Simulation summary

crystal	space group	case	functional	remark	result
free-standing ZrO2 slab (parent phase: polar orthorhombic Pca21, orientation: (111), cation layers: 5)	-	polar along c, each face carrying 3 H2O per 46 Å² surface cell	one-shot HSE06 on r²SCAN+rVV10 orbitals and geometries	not checked against measurements; includes the effect of the field from its faces' net charge	surface excess energy per unit area relative to the parent crystal and gaseous H2O at 0 K, averaged over both sides 0.094 J m-2; excess energy over the bulk monoclinic (P21/c) polymorph and free H2O molecules at 0 K 89.3 meV per cation
OH-terminated amorphous Al2O3 (7.2 OH nm⁻²)	-	surface O atom (bonded to 3 Al; accepting an H bond from O; 2.9 Å below the adsorbate-free surface's top heavy atom) beside reacted MeSO3H (split into CH3O3S (on Al) and H (on O)), adsorption density 0.90 nm⁻²	r²SCAN ΔSCF on r²SCAN+rVV10 geometries	its lab check passed, but had no case like this; one small patch, and a learned potential made the glass; the surface is metastable, as it has a lower form; other products may be lower	O 1s core ionization energy (relative to the vacuum level of the surface with no adsorbate, calibrated using one experimental peak) 536.27 eV; O 1s binding energy shift relative to the substrate peak 0.24 eV; initial-state part of BE(O 1s) − BE(substrate O 1s) 0.16 eV; O 1s final-state shift vs. the substrate line 0.08 eV
monoclinic HfO2	P21/c	Ti on Hf's site, charge 0	r²SCAN	-	Hf Bader charge (mean of 2 atoms, 3.5 Å from defect centre) 2.65 e; Bader charge of one Hf atom 3.6 Å from the defect center 2.65 e; Bader charge of one O atom 3.7 Å from the defect center -1.29 e; Bader charge of one Hf atom 3.8 Å from the defect center 2.65 e; Bader charge of one Hf atom 3.9 Å from the defect center 2.65 e; Bader charge of one O atom 4.4 Å from the defect center -1.35 e
InGaZnO4 (amorphous, bare surface)	-	Cl atom (bonded to Hf, and to In of the surface) of intact adsorbed HfCl4, adsorption density 0.86 nm⁻²	r²SCAN ΔSCF on r²SCAN+rVV10 geometries	not checked against measurements; one small patch, and a learned potential made the glass	Cl 2p3/2 binding energy minus that of Cl bonded to Hf in gaseous HfCl4 -1.29 eV; Cl 2p3/2 initial-state shift vs. Hf-bound Cl in HfCl4(g) 0.07 eV; final-state relaxation contribution to the Cl 2p3/2 chemical shift from chlorine bonded to hafnium in the free HfCl4 molecule -1.36 eV
GaAs	F-43m	Mn replacing Ga at the coherent twin interface with (111) twin plane, rotation twin, q = -1	r²SCAN	not checked against measurements	dopant segregation energy at the site closest to the fault plane, taken from the side of the polar fault with the lower dopant energy, negative values meaning segregation is favored -0.021 eV
hexagonal La2O3	-	Si(La)–F(O), lowest-energy configuration for each charge state	r²SCAN	not checked against measurements	lowest of the three principal elastic dipole components, charge +2, Fermi level pinned to the VBM (positive = lattice dilation) -12.6 eV; P2 (principal elastic dipole components ordered P1 ≤ P2 ≤ P3, positive = expansive), q = +2, EF = E_VBM -9.8 eV; highest principal component of the elastic dipole tensor, P_max (charge state +2, Fermi level at the valence band maximum, positive for expansion of the host) 5.8 eV
gas-phase reaction BiH3 → BiH + H2	-	-	transition-state theory on ωB97M-V//PBE0-D3(BJ)	not checked against measurements; the products need a change of spin	log10 of the high-pressure-limit unimolecular rate constant k∞ in s⁻¹ at 200 °C 1.7; log10 of the high-pressure-limit unimolecular rate constant k∞ in s⁻¹ at 300 °C 3.8; log10 of the high-pressure-limit unimolecular rate constant k∞ in s⁻¹ at 400 °C 5.3
an isolated pair of neutral Te and I atoms	-	lowest electronic state found, spin-unrestricted	scalar-relativistic r²SCAN	-	mean-square total spin ⟨S²⟩ at a distance of 1.4 Å 0.76; mean-square total spin ⟨S²⟩ at a distance of 1.5 Å 0.76; mean-square total spin ⟨S²⟩ at a distance of 1.6 Å 0.76; mean-square total spin ⟨S²⟩ at a distance of 1.8 Å 0.76; mean-square total spin ⟨S²⟩ at a distance of 2 Å 0.76; mean-square total spin ⟨S²⟩ at a distance of 2.2 Å 0.76
the reaction Ti(CH3)Cl3(g) + 7/4 Si2H6(g) → TiSi2(s) + 3/2 SiCl2(g) + 19/4 H2(g) + CH4(g)	-	-	ωB97M-V with measured sublimation enthalpies and rev-vdW-DF2's formation energy of the solid	this method missed its lab check	reaction enthalpy at 298 K -0.45 eV
α-cristobalite SiO2(101) with 4.9 single silanols per nm²	-	reaction Hf-O-H* + GaMe3 → Hf-O-GaMe2* + CH4 (next cycle's ligand exchange; following O-H* + HfCl4 → O-HfCl3* + HCl and then O-HfCl3* + H2O → O-HfCl2(OH)* + HCl and then O-HfCl2(OH)* + H2O → O-HfCl(OH)2* + HCl and then O-HfCl(OH)2* + H2O → O-Hf(OH)3* + HCl; the grafted Hf is bonded to one O and one OH of the surface), 1.63 nm² cell	transition-state theory on rev-vdW-DF2//r²SCAN+rVV10	r2SCAN+rVV10 missed its lab check on barriers	log10 of the number of barrier crossings per second per free site from the gas at 1 Torr, 100 °C -0.4; log10 of the number of barrier crossings per second per free site from the gas at 1 Torr, 200 °C -0.5; log10 of the number of barrier crossings per second per free site from the gas at 1 Torr, 300 °C -0.5; log10 of the number of barrier crossings per second per free site from the gas at 1 Torr, 400 °C -0.5; base-10 logarithm of the rate constant (s⁻¹) at 100 °C, with the adsorbed state as the initial state 3.9; base-10 logarithm of the rate constant (s⁻¹) at 200 °C, with the adsorbed state as the initial state 5.6
gaseous V(NH2)⁻	-	quartet, anion of: amidovanadium	ωB97X-D3(BJ)	-	zero point energy (ZPE) 0.622 eV
Al(CH3CH(CH2)CH3)2I adsorbed on Al-terminated γ-TiAl(110)	-	-	rev-vdW-DF2	some starts fell apart, so it may be short-lived	shortest aluminum-aluminum bond from adsorbate to surface 2.63 Å; d(Al_ads–Ti_surf), shortest 2.88 Å; d(C_ads–Al_surf), shortest 2.26 Å; d(I_ads–Al_surf), shortest 2.76 Å; max. Al-C bond length (adsorbate) 2.24 Å; longest C-C bond length in the adsorbate 1.55 Å